Computed values

Q: What does HSE12s give for MgSi2O5(001) (Cmcm) (14.4 Å thick layer) (remark: doubtful: it includes the strain energy of another functional's geometry)?
A: The surface energy γ is 0.9 J/m2.

Q: What does MACE-MPA-0 (machine-learned potential) give for CdNaRbO2(001) (C2/c) (9.6 Å thick layer)?
A: The surface energy γ is 0.5 J/m2.

Task: estimate the DFT-r2SCAN result for SnNb(001) (Cmcm) (17.7 Å thick layer).
Answer: surface energy γ 1.9 J/m2

Q: What does DFT-r2SCAN give for InAg2Mg(110) (Fm-3m) (9.4 Å thick layer)?
A: The surface energy γ is 0.8 J/m2.

Q: What does vdW-DF2 give for the (100) surface of Ga5As4Sb (I-4) (18.2 Å film) (remark: doubtful: it includes the strain energy of another functional's geometry)?
A: The surface energy γ is 0.6 J/m2.

Task: estimate the DFT-r2SCAN result for NiRuMo(010) (P2_1/m) (10.6 Å thick layer).
Answer: surface energy γ 2.6 J/m2

Q: What does r²SCAN+rVV10 give for the (10-10) surface of Sc2ZnAl3 (P63/mmc) (9.2 Å film)?
A: The surface energy γ is 1.6 J/m2.

Q: What does r²SCAN+rVV10 give for the (110) surface of Pd3Zn2O8 (C2/m) (10.0 Å film)?
A: The surface energy γ is 1.6 J/m2.

Task: estimate the PBEsol+D3(BJ) result for the (10-10) surface of CdHgS2 (R-3m) (4.7 Å film) (remark: doubtful: it includes the strain energy of another functional's geometry).
Answer: surface energy γ 0.7 J/m2

Q: What does DFT-PBEsol give for Li2CsSb(100) (Pmmn) (14.3 Å thick layer)?
A: The surface energy γ is 0.5 J/m2.

Q: What does r²SCAN+SOC give for the (001) surface of Ag2Te3 (Immm) (5.0 Å film) (remark: doubtful: it includes the strain energy of another functional's geometry)?
A: The surface energy γ is 0.2 J/m2.

Q: What does DFT-r2SCAN give for Y3PTe2(10-10) (P-3m1) (7.1 Å thick layer)?
A: The surface energy γ is 1.1 J/m2.

Task: estimate the DFT-PBEsol result for the (001) surface of NbIrB3 (Cmcm) (9.5 Å film).
Answer: surface energy γ 2.8 J/m2

Task: estimate the r²SCAN+SOC result for Pd3IrAs8(0001) (R-3) (10.4 Å thick layer) (remark: doubtful: it includes the strain energy of another functional's geometry).
Answer: surface energy γ 1.3 J/m2

Task: estimate the DFT-PBEsol result for Co4HfGe6(100) (I-42m) (9.2 Å thick layer).
Answer: surface energy γ 1.9 J/m2

Q: What does DFT-PBEsol give for Zn2ZrSc(010) (Cmcm) (4.7 Å thick layer)?
A: The surface energy γ is 1.5 J/m2.

Q: What does r²SCAN+D3(BJ)+SOC give for the (010) surface of Cu2HgSiSSe3 (Cm) (8.0 Å film) (remark: doubtful: it includes the strain energy of another functional's geometry)?
A: The surface energy γ is 0.6 J/m2.

Q: What does DFT (LDA) give for ordered GaP0.5Sb0.5(110) (I-42d) (16.3 Å thick layer) (remark: doubtful: it includes the strain energy of another functional's geometry)?
A: The surface energy γ is 0.8 J/m2.

Q: What does AM05 give for SnPd7P2(110) (Fmmm) (5.9 Å thick layer) (remark: doubtful: it includes the strain energy of another functional's geometry)?
A: The surface energy γ is 1.3 J/m2.

Q: What does r²SCAN+D3(BJ)-ATM give for the (110) surface of TiVRhGa (F-43m) (8.6 Å film)?
A: The surface energy γ is 2.5 J/m2.

Q: What does r²SCAN+D3(BJ) give for Rh5HfY4(110) (P4/mmm) (4.7 Å thick layer)?
A: The surface energy γ is 1.6 J/m2.

Q: What does HSE12s give for Ga5YLa4(101) (P4/mmm) (14.4 Å thick layer) (remark: doubtful: it includes the strain energy of another functional's geometry)?
A: The surface energy γ is 1.2 J/m2.

Q: What does DFT-PBEsol give for GaNiLa(11-20) (P6_3/mmc) (4.3 Å thick layer)?
A: The surface energy γ is 1.2 J/m2.

Q: What does DFT-PBEsol give for the (110) surface of LaYSc2O6 (Pmn21) (9.3 Å film)?
A: The surface energy γ is 1.8 J/m2.

Task: estimate the DFT-r2SCAN result for CrBaO4(100) (I4_1/amd) (11.7 Å thick layer).
Answer: surface energy γ 0.3 J/m2

Task: estimate the EAM (force field) result for CuAg3(11-20) (P-6m2) (5.6 Å thick layer).
Answer: surface energy γ 1.0 J/m2

Q: What does MACE-MPA-0 (machine-learned potential) give for BaGeAs(11-20) (P-6m2) (18.3 Å thick layer)?
A: The surface energy γ is 0.4 J/m2.

Q: What does DFT-HSE06 give for ZrScTe(101) (P4/nmm) (10.9 Å thick layer) (remark: doubtful: it includes the strain energy of another functional's geometry)?
A: The surface energy γ is 1.5 J/m2.

Task: estimate the DFT-HSE06 result for Zn3Cu2PtHf3(10-10) (P-62m) (5.9 Å thick layer) (remark: doubtful: it includes the strain energy of another functional's geometry).
Answer: surface energy γ 2.2 J/m2

Q: What does DFT-PBEsol give for InNi2Mg(10-10) (P6_3/mmc) (11.1 Å thick layer)?
A: The surface energy γ is 1.8 J/m2.

Task: estimate the DFT-HSE06 result for the (110) surface of Nb2WCrC2 (P4mm) (4.4 Å film) (remark: doubtful: it includes the strain energy of another functional's geometry).
Answer: surface energy γ 2.5 J/m2

Task: estimate the mBEEF result for ordered Mg0.5Cd0.25Zn0.25Se(11-20) (P3m1) (10.4 Å thick layer) (remark: doubtful: it includes the strain energy of another functional's geometry).
Answer: surface energy γ 0.4 J/m2